MoOF₄(g) + (CH₃)₂NNH₂(g) → MoO(CH₃N(CH₃)NH)F₃(g) + HF(g) was studied in r²SCAN-D4//ωB97X-D3(BJ) (remark: the same calculation in ωB97M-V missed its lab check on transition metals' reaction enthalpies), where its enthalpy of reaction at 298 K equals -19.4 kJ mol⁻¹.
Within DD-RSH-CAM, Cu on Ti's site in rutile TiO2 (P42/mnm) is found to have a d<sub>NN</sub>(Cu–O) at q = +1 of 1.94 angstrom and a Cu displacement from the ideal lattice site, charge state +1 of 0.28 angstrom.
Ge(110) terminated with 1 ML H (one per top Ge atom) and loaded with 0.7 HCl/nm² (1.36 nm² cell) was studied in r²SCAN+rVV10 (remark: a rebuilt layer, which a real surface needn't reach; from a provisional projection), where its pre-modification mean ICOHP of the Ge-Ge back bonds that survive, at surface Ge that becomes bonded to 1 added Cl equals -5.32 eV and its final-state average ICOHP of the unbroken back bonds to Ge of surface Ge atoms having 1 added Cl neighbors equals -5.35 eV.
Within r²SCAN+rVV10, the ligand transfer O* + TiF4 → O-TiF3* + F*, which hands F to a top Sn atom (originally bonded to 5 O) on (110) face of rutile SnO<sub>2</sub> without adsorbates (1.29 nm² cell) (remark: sensitive to the slab's thickness; the saddle may be that of another motion) is found to have a F-Sn separation at the saddle point (bond formed in the reaction) of 1.93 angstrom, a Ti-O separation at the saddle point (bond formed in the reaction) of 1.83 angstrom, a r(Ti-F) at the TS, bond broken of 3.60 angstrom and a lower bound on the magnitude of the transition-state imaginary frequency of 24 cm^-1.
Within LAK on r²SCAN geometries, zirconium-doped α-Ga<sub>2</sub>O<sub>3</sub> (R-3c), 3.12% Ga-site substitution, 1.3×10²¹ cm⁻³ (periodic array of neutral dopants, at the undoped r2SCAN lattice, no spin-orbit coupling) (remark: the same calculation in HSE06 missed its lab check) is found to have a m*<sub>opt</sub> ∥ c (undoped host, rigid bands, same n) of 0.455 m_e and an in-plane (⊥ c) electron optical mass for the rigid-band host at equal carrier concentration of 0.430 m_e.
B<sub>i</sub> migration in Pd<sub>2</sub>Si (No. 189) was studied in r2SCAN (remark: not checked against measurements), where its 3D migration energy barrier E<sub>m</sub> without zero-point correction equals 1.25 eV and its activation barrier for 3D migration including zero-point vibrational energy equals 1.25 eV.
Within r2SCAN, Ru (Fm-3m) (in shear on (110) along [1-10], other stresses relaxed) is found to have a small-strain shear modulus of 128 GPa.
Within HSE06, a pair made of silicon-site aluminum and silicon-site aluminum (Al<sub>Si</sub>–Al<sub>Si</sub>) in β-Si<sub>3</sub>N<sub>4</sub> (charge -1, spin 1/2, about Cs symmetry, nucleus: Al with 4 N at 1.81 to 1.87 Å, part of the defect, 1.87 Å from the atom with the most spin, mean of 2 alike) is found to have a ²⁷Al C<sub>Q</sub> of 4.85 MHz, a η<sub>Q</sub> of 0.73, a spin-up minus spin-down electron count in the atom's Voronoi cell of 0.000 electrons, a s-projected spin magnetization within the atom's PAW sphere of -0.003 electrons, a site-projected net spin of p character (PAW sphere) of -0.005 electrons and a d contribution to the site's PAW-sphere spin magnetisation of 0.003 electrons.